First-principles data

Crystal, Space group, System, Functional, Remark, Result
Fe₇Pd, "I4/mmm, no. 139", -, HSE12s, -, density of states within about 0.2 eV of the Fermi level 0.313 states/eV per atom; spin polarisation near the Fermi level -26.55 %; largest spin moment on one atom 3.381 μB
GeSi5, P3m1, +1.2% uniaxial strain along [11-20], r2SCAN meta-GGA, -, "energy relative to the unstrained cell 1.604 meV/atom; uniaxial stress, positive in tension 2.099 GPa"
ordered Mg₀.₄Hg₀.₆Se, "I4̄m2, no. 119", -, DFT (PBEsol), -, elastic Debye temperature 168.1 K
Zr3PbC, Cmcm, -, r2SCAN meta-GGA, -, volume 19.5 Å³/atom
CdI2-type vanadium(IV) telluride, -, +1.5% equibiaxial strain in (0001), MS0, -, magnetic moment 0.46 μB/atom
Sb2Ga2Se3Te3, R3m, -, r2SCAN+D3(BJ), -, calculated band gap 0.00 eV
Mn5Si3, P63/mcm, +0.5% biaxial strain in the (0001) plane, r2SCAN meta-GGA, "doubtful: the average over energy may be far from the value at the Fermi level itself, and can even change the other way", density of states within about 0.4 eV of the Fermi level 0.940 states/eV per atom
VRuCoNi, Pmmm, -, PET-OMat-S (machine-learned potential), -, volume 11.9 Å³/atom
lanthanum monosilicate, "C2/c, no. 15", +3% equibiaxial strain in (001), r2SCAN meta-GGA, -, electron effective mass 0.77 m_e
CdGa₄As₄Se, "Cm, no. 8", -, DFT (PBEsol), doubtful: it relaxed to a cell whose proportions differ from the given one's by over 8%, calculated band gap 0.25 eV
HfV₂SnS₈, "P2/m, no. 10", FM spin arrangement, r2SCAN+D3(BJ), -, lattice constant a 6.119 Å; lattice constant b 3.467 Å; lattice constant c 11.41 Å; density 4.497 g/cm³; mean distance to the nearest neighbour 2.427 Å; β of the conventional cell 90.14 °
RuAsSe, P21, +3% biaxial strain in the (001) plane, r2SCAN meta-GGA, -, "energy relative to the unstrained cell 31.08 meV/atom; mean in-plane stress, positive in tension 8.916 GPa"
ordered Sn₀.₅Si₀.₁₂₅Ge₀.₃₇₅, "R3m, no. 160", -, WC, -, density of states within about 0.2 eV of the Fermi level 0.114 states/eV per atom
RaN₂, "C2/c, no. 15", -, r2SCAN meta-GGA, -, shortest distance from Ra to its first shell of neighbours 2.739 Å; longest distance from Ra to its first shell of neighbours 3.124 Å
Zr5Se6Te4, P-3m1, -, rVV10, -, elastic constant C33 43.53 GPa; elastic constant C44 11.84 GPa; Poisson's ratio (Hill average) 0.242
Cs2I3Br, C2/m, -, DFT (PBEsol), -, density 3.963 g/cm³; mean distance to the nearest neighbour 3.273 Å; lattice constant a 12.26 Å; lattice constant b 5.602 Å; lattice constant c 9.950 Å; β of the conventional cell 117.0 °
SrCaMg₄Al₄N₈, "P1, no. 1", -, HSE06 hybrid DFT, -, calculated smallest direct gap 3.706 eV
Ag₂CuPO₄, "P1, no. 1", -, HSE06 hybrid DFT, -, calculated smallest direct gap 2.202 eV; hole mass (harmonic mean over directions) 2.453 m_e
RhPt₅, "Cmmm, no. 65", in the RhRu₅ lattice, PET-OMat-S (machine-learned potential), -, shear modulus (Hill average) 101.6 GPa; Young's modulus (Hill average) 281.3 GPa; Poisson's ratio (Hill average) 0.385; longitudinal speed of sound in a polycrystal 5.012 km/s; transverse speed of sound in a polycrystal 2.170 km/s; elastic Debye temperature 304.0 K
Ce₂Ir₃PdSi₄, "P4̄m2, no. 115", -, SevenNet-0 (machine-learned potential), without LO-TO splitting, highest zone-center phonon 379 cm-1
Mg2VSb3, Cmcm, -, r2SCAN meta-GGA, "doubtful: a missing or small moment may come from starting with too little spin, or none", density of states within about 0.4 eV of the Fermi level 0.497 states/eV per atom
TiOF2, P4/mmm, -, DFT-LDA, -, formation energy -3.53 eV/atom
NiRu7, Fm-3m, -, r2SCAN meta-GGA, -, density of states within about 0.2 eV of the Fermi level 0.868 states/eV per atom
V2S3, R-3c, -, LAK, -, calculated band gap 0.00 eV